Computed values

[PBEsol] SrNbF₇ (P2₁/m, No. 11): volume per atom = 13.1 A^3/atom
[PBEsol] Y₂Al₂Se (R3̄m, No. 166), lattice fixed to that of Y₂Ga₂Se: basal-plane ρe-ph at 300 K = 33.11 μΩ cm, c-axis ρe-ph at 300 K = 28.82 μΩ cm, total EPC strength λ = 0.253, electron mean free path λ (300 K) = 12.61 nm
[PBEsol] YMn₂GeSi (I4mm, No. 107): a = 3.864 angstrom, lattice parameter c = 10.44 angstrom, calculated density = 6.381 g/cm³, ⟨dNN⟩ = 2.475 angstrom
[PBEsol] TiAl3-type Pd₃In, (110) in-plane biaxial strain of -1%: lowest zone-center optical phonon frequency (negative if imaginary) = 141.3 cm⁻¹
[PBEsol] ZrHfSn (P4/nmm, No. 129) (remark: without LO-TO splitting): highest Γ-point phonon frequency = 200 cm⁻¹
[SCAN+rVV10] CsRb₂KS₂ (P4̄m2, No. 115): heat of formation = -1.25 eV per atom
[PBEsol] NaBaSF (P4/nmm): εs = 11.9
[HSE06+D3(BJ)] NaTaOCl₄ (C2, No. 5), (100) in-plane biaxial strain of -1.6%: lowest zone-center optical phonon frequency (negative if imaginary) = 40.98 cm⁻¹